Computed values

## Ba2O6RuSr in R-3, sulfur-on-oxygen substitution, substituted fraction x = 1/18
r²SCAN results
remark: not the ground state; doubtful: it includes the strain energy of another functional's geometry
substitutional energy: 2.36 eV

## Mg3O8V2 in Cmce, sodium-on-magnesium substitution (site 2 of 2), substituted fraction x = 1/6
r²SCAN results
substitutional energy: 4.64 eV

## Mg2Pb3S5 in C2/m, bismuth-on-magnesium substitution, substituted fraction x = 1/6
LDA results
remark: doubtful: it includes the strain energy of another functional's geometry
substitutional energy: 2.77 eV

## V6GeSb in Pm-3, Si substituting for Ge, 1 in 4
r²SCAN results
substitutional energy: -0.45 eV

## ferroelectric LiO3Ta in R3c, germanium-on-oxygen substitution, substituted fraction x = 1/24
HSE results
substitutional energy: 9.67 eV

## Al5W in P6322, rhenium-on-aluminum substitution (site 3 of 3), substituted fraction x = 1/30
PET-OMat-S (machine-learned potential) results
substitutional energy: 0.48 eV

## TiW2NbSe8 in P-6m2, Mo substituting for W, 1 in 8
r²SCAN results
remark: doubtful: it includes the strain energy of another functional's geometry
substitutional energy: -0.46 eV

## La2Te5 in P21/m, P substituting for Te (site 5 of 5), 1 in 20
r2SCAN+D3(BJ) results
substitutional energy: 1.07 eV

## FeNi4 in R-3m, Co substituting for Ni (next to 3 Fe and 9 Ni), 1 in 28
PET-OMat-S (machine-learned potential) results
substitutional energy: 0.06 eV

## GaIn2Se3 in C2/m, silicon-on-indium substitution (next to 1 In and 3 Se), substituted fraction x = 1/12
rVV10 results
substitutional energy: 1.31 eV

## La5Ru3Ga2 in I213, Ge substituting for Ga, 1 in 8
r²SCAN results
substitutional energy: -0.34 eV

## AsTe2Y3 in P-3m1, lanthanum-on-yttrium substitution (next to 3 As and 3 Te), substituted fraction x = 1/12
GGA-PBEsol results
substitutional energy: -0.13 eV